| Compound | Space group | Case | Theory | Remark | Result |
|---|---|---|---|---|---|
| W₂Al₂S₅O₃ | Imm2, orthorhombic | - | AM05 | doubtful | density of states N(E) averaged over approximately EF ± 0.4 eV 0.268 states/eV per atom |
| MoRh₂Cu | I4/mmm, tetragonal | - | LDA | - | density of states N(E) averaged over approximately EF ± 0.4 eV 0.649 states/eV per atom |
| Sn₃Sb₂Se₆ | P3̄1m, trigonal | - | PBEsol | - | density of states N(E) averaged over approximately EF ± 0.4 eV 0.183 states/eV per atom; modulus of rigidity (Hill average) 18.51 GPa; isotropic Young's modulus in the Voigt–Reuss–Hill (VRH) scheme 48.46 GPa; single-crystal elastic constant C11 53.81 GPa; single-crystal elastic constant C12 28.76 GPa; single-crystal elastic constant C13 35.67 GPa |
| Ru₃ZnSi₂ | P4/mmm, tetragonal | - | HSE06 | - | density of states N(E) averaged over approximately EF ± 0.4 eV 0.366 states/eV per atom |
| CrIr2 | C2/m | - | LDA | - | density of states N(E) averaged over approximately EF ± 0.4 eV 1.032 states/eV per atom; maximum site-projected spin moment 0.487 Bohr magnetons |
| Zr2Co2Ag | C2/m | - | HSE06 | doubtful: it relaxed to a cell whose proportions differ from the given one's by over 8% | density of states N(E) averaged over approximately EF ± 0.4 eV 0.538 states/eV per atom; spin polarization ratio near the Fermi energy -2.66 %; maximum site-projected spin moment 1.702 Bohr magnetons |
| Cu₃NiAl₈ | Pm3̄m, cubic | - | MS-B86bl | doubtful | density of states N(E) averaged over approximately EF ± 0.4 eV 0.280 states/eV per atom |
| L10 VRh | - | - | r²SCAN | - | density of states N(E) averaged over approximately EF ± 0.4 eV 1.048 states/eV per atom |
| Hf2SnSe4Te2 | C2/m | - | rVV10 | - | density of states N(E) averaged over approximately EF ± 0.4 eV 0.359 states/eV per atom; modulus of rigidity (Hill average) 12.73 GPa; isotropic Young's modulus in the Voigt–Reuss–Hill (VRH) scheme 33.57 GPa; highest Gamma-point phonon wavenumber of the calculated cell 202.5 cm⁻¹; polycrystalline Poisson's ratio ν (Hill average) 0.319 |
| SrAuZn₃ | Fmm2, orthorhombic | - | r²SCAN | - | density of states N(E) averaged over approximately EF ± 0.4 eV 0.464 states/eV per atom |
| WMo₂O₈ | P3̄m1, trigonal | +3% (0001) biaxial strain, out-of-plane dimension fixed | r²SCAN+rVV10 | - | density of states N(E) averaged over approximately EF ± 0.4 eV 0.298 states/eV per atom; avg. in-plane stress (+ = tension) 5.890 GPa |
| HfV₃B₈ | P6/mmm, hexagonal | - | PBEsol | - | density of states N(E) averaged over approximately EF ± 0.4 eV 0.341 states/eV per atom; modulus of rigidity (Hill average) 254.6 GPa; isotropic Young's modulus in the Voigt–Reuss–Hill (VRH) scheme 589.7 GPa; single-crystal elastic constant C11 678.1 GPa; single-crystal elastic constant C12 107.0 GPa; single-crystal elastic constant C13 134.3 GPa |
| Al₈CuIr₃ | P422, tetragonal | - | PBEsol | - | density of states N(E) averaged over approximately EF ± 0.4 eV 0.434 states/eV per atom; modulus of rigidity (Hill average) 42.34 GPa; isotropic Young's modulus in the Voigt–Reuss–Hill (VRH) scheme 114.4 GPa; highest Gamma-point phonon wavenumber of the calculated cell 382.3 cm⁻¹; polycrystalline Poisson's ratio ν (Hill average) 0.351 |
| ScTiRh₄Ge₄ | Cmmm, orthorhombic | - | PBEsol | - | density of states N(E) averaged over approximately EF ± 0.4 eV 0.574 states/eV per atom; modulus of rigidity (Hill average) 50.52 GPa; isotropic Young's modulus in the Voigt–Reuss–Hill (VRH) scheme 137.4 GPa; highest Gamma-point phonon wavenumber of the calculated cell 340.6 cm⁻¹; mixing enthalpy with respect to I4/mmm ScRh₂Ge₂ and I4/mmm TiRh₂Ge₂ 1.374 meV/atom; polycrystalline Poisson's ratio ν (Hill average) 0.360 |
| La₂MnCoSi₆ | Amm2, orthorhombic | - | BLYP | - | density of states N(E) averaged over approximately EF ± 0.4 eV 0.482 states/eV per atom |
| Nb8Te3S | I4mm | - | r²SCAN+D3(BJ) | - | density of states N(E) averaged over approximately EF ± 0.4 eV 0.596 states/eV per atom; highest Gamma-point phonon wavenumber of the calculated cell 315.2 cm⁻¹; mixing enthalpy with respect to P4/nmm Nb₂Te and P4/nmm Nb₂S 10.24 meV/atom |
| La₂SeO | P4/mmm, tetragonal | - | PBEsol | - | density of states N(E) averaged over approximately EF ± 0.4 eV 0.534 states/eV per atom; modulus of rigidity (Hill average) 48.35 GPa; isotropic Young's modulus in the Voigt–Reuss–Hill (VRH) scheme 123.7 GPa; highest Gamma-point phonon wavenumber of the calculated cell 260.6 cm⁻¹; polycrystalline Poisson's ratio ν (Hill average) 0.279; polycrystalline longitudinal sound velocity 4.809 km/s |
| Ag4O3 | I41/amd | - | r²SCAN+D3(BJ)-ATM | - | density of states N(E) averaged over approximately EF ± 0.4 eV 0.417 states/eV per atom |
| In2GaGe3 | Pm | - | PBEsol | - | density of states N(E) averaged over approximately EF ± 0.4 eV 0.476 states/eV per atom |
| WTiZrSnS₈ | P1̄, triclinic | - | r²SCAN | - | density of states N(E) averaged over approximately EF ± 0.4 eV 0.332 states/eV per atom |
| Li₃MgSc₄Pt₄ | P1̄, triclinic | - | LDA | - | density of states N(E) averaged over approximately EF ± 0.4 eV 0.615 states/eV per atom |
| Pt2B | Pnnm | - | PBEsol | - | density of states N(E) averaged over approximately EF ± 0.4 eV 0.314 states/eV per atom; modulus of rigidity (Hill average) 64.02 GPa; isotropic Young's modulus in the Voigt–Reuss–Hill (VRH) scheme 177.2 GPa; highest Gamma-point phonon wavenumber of the calculated cell 601.9 cm⁻¹; polycrystalline Poisson's ratio ν (Hill average) 0.384; polycrystalline longitudinal sound velocity 4.439 km/s |
| Ir₄Pd₂InGa₅ | I4/mmm, tetragonal | - | PBEsol | - | density of states N(E) averaged over approximately EF ± 0.4 eV 0.285 states/eV per atom; modulus of rigidity (Hill average) 58.87 GPa; isotropic Young's modulus in the Voigt–Reuss–Hill (VRH) scheme 160.9 GPa; highest Gamma-point phonon wavenumber of the calculated cell 225.2 cm⁻¹; mixing enthalpy with respect to P4/mmm Ir₂PdGa₃ and P4/mmm Ir₂PdIn₃ 29.91 meV/atom; polycrystalline Poisson's ratio ν (Hill average) 0.366 |
| NbCo5 | Cmmm | - | r²SCAN+rVV10 | - | density of states N(E) averaged over approximately EF ± 0.4 eV 0.764 states/eV per atom; spin polarization ratio near the Fermi energy -49.86 %; maximum site-projected spin moment 1.755 Bohr magnetons |
| Mg₃La₃Cu₂AuZn₃ | Imm2, orthorhombic | - | BEEF-vdW | - | density of states N(E) averaged over approximately EF ± 0.4 eV 0.608 states/eV per atom; mixing enthalpy with respect to F4̄3m MgLaCuZn and F4̄3m MgLaAuZn 1.715 meV/atom |
| ZrTa₂Rh₉ | P3̄m1, trigonal | ε_[112̄0] = -1%, uniaxial | LDA | - | density of states N(E) averaged over approximately EF ± 0.4 eV 0.709 states/eV per atom |
| Ag₃Au₅ | Amm2, orthorhombic | - | r²SCAN | - | density of states N(E) averaged over approximately EF ± 0.4 eV 0.273 states/eV per atom; highest Gamma-point phonon wavenumber of the calculated cell 160.2 cm⁻¹; alloy formation energy referenced to the P63/mmc phases of gold and silver -66.60 meV/atom |
| SrN | C2/m, monoclinic | - | HSE06 | - | density of states N(E) averaged over approximately EF ± 0.4 eV 0.348 states/eV per atom |
| Mo₂WRu₃Ni₆ | C2/m, monoclinic | - | HSE06 | - | density of states N(E) averaged over approximately EF ± 0.4 eV 0.540 states/eV per atom |
| MnFeAgAl₃ | I4/mmm, tetragonal | - | AM05 | - | density of states N(E) averaged over approximately EF ± 0.4 eV 0.738 states/eV per atom; spin polarization ratio near the Fermi energy -56.39 %; maximum site-projected spin moment 1.814 Bohr magnetons |
| Ag₃O | P3̄1m, trigonal | - | r²SCAN | - | density of states N(E) averaged over approximately EF ± 0.4 eV 0.170 states/eV per atom |
| NiCoS₂ | P4̄m2, tetragonal | - | rVV10+SOC | - | density of states N(E) averaged over approximately EF ± 0.4 eV 1.033 states/eV per atom; maximum site-projected spin moment 1.267 Bohr magnetons; magnitude of the largest atomic orbital magnetic moment 0.043 Bohr magnetons |